First-principles data

Q: What does r2SCAN + T-matrix and Boltzmann transport give for a Na-for-In substitution in indium gallium zinc oxide (ZnInGaO4) (space group R3m, rhombohedral) (ordered host, 1×10²⁰ defects per cm³ in charge state -2, at 300 K, within the RTA, excluding free-carrier scattering) (remark: this method missed its lab check on dopants that give free carriers; the defect's scattering is probably a little low; the change in the bonds probably reaches beyond the atoms calculated; the real, disordered material conducts heat much less well)?
A: The frequency below which phonons carry 50% of the heat is 1.5 THz and the phonon mean free path ℓ at which the normalised accumulated κ is 50% is 210 nm.

Task: estimate the HSE06-D3(BJ)//r2SCAN+rVV10 result for the reaction O-H* + Hf(MeCp)2Me(OMe) → O-Hf(MeCp)2Me* + MeOH (Hf(MeCp)2Me(OMe) = methoxo(methyl)bis(methylcyclopentadienyl)hafnium) at a full inhibitor layer of (dimethylamino)trimethylsilane (bound by SiMe3(NMe2) + H* → SiC3H9* + C2H7N; 2.5 per nm²) on amorphous HfO2 with 6.7 OH per nm² (1.19 nm² cell) (remark: not checked against measurements; a surface atom is drawn up, over an unknown barrier; one patch of a glass that a learned potential made).
Answer: energy change of reaction from isolated reactants to adsorbed products 1.28 eV and energy of the separated products relative to the separated reactants 1.10 eV

Task: estimate the r2SCAN+rVV10 result for the etch step (*O)2SiF2 + HF(g) + H2O(g) → (*O)SiF3 + *OH + H2O(g) (HF breaking the Si-O back bond, with H2O as the proton's relay) on α-quartz SiO2(0001) with 9.7 geminal silanols per nm² (1.44 nm² cell) (remark: not checked against measurements; a better way to the gas may need less).
Answer: desorption energy of the gaseous reaction product 0.67 eV

Task: estimate the HSE06 result for Tl on Si's site in diamond cubic Si (space group Fd-3m) (in its lowest form at each charge).
Answer: relaxation volume in charge state 0 12.7 Å^3, rate of change of formation energy with (001) in-plane biaxial tensile strain at charge 0 -97 meV/%, strain sensitivity of the defect formation energy under [110] uniaxial tensile stress, signed minimum over orientations (q = 0) -71 meV/% and strain derivative of the defect formation energy for uniaxial stress along [110] (tensile strain positive), charge state 0, maximum over defect orientations -20 meV/%

Q: What does optB88-vdW//r2SCAN+rVV10 give for the reaction Ru(EtCp)2 → C14H17Ru* + H* (by C-H scission; Ru(EtCp)2 = bis(ethylcyclopentadienyl)ruthenium) at a full inhibitor layer of trichloro(propyl)silane (bound by Si(nPr)Cl3 → SiC3H7Cl* + 2 Cl*; 1.3 per nm²) on clean Ru(0001) (1.57 nm² periodic slab model) (remark: not checked against measurements; the inhibitors move aside, over an unknown barrier)?
A: The energy change of reaction from isolated reactants to adsorbed products is -2.21 eV.

Task: estimate the RPBE at r2SCAN's lattice result for a pair made of a substitutional As impurity and a native C interstitial in diamond (carbon) (charge 0, Cs symmetry, local vibrational mode: the highest of 4 found about its light atoms, mainly a stretch of C-C) (remark: the defect's name may not fit its relaxed structure; the defect has a further local mode, which wasn't calculated).
Answer: harmonic frequency ω 1823 cm⁻¹